First-principles data

1. Pt4S2Se3Te3 (P1), neutral S interstitial, 24-atom cell, from the pure elements: r²SCAN (remark: doubtful: it includes the strain energy of another functional's geometry) defect formation energy 1.46 eV
2. orthorhombic In₅Al₂PAs₆ (#44), neutral As interstitial (Asᵢ), 28-atom simulation cell, with respect to the elemental phases: HSE (remark: doubtful: it includes the strain energy of another functional's geometry) defect formation energy 3.08 eV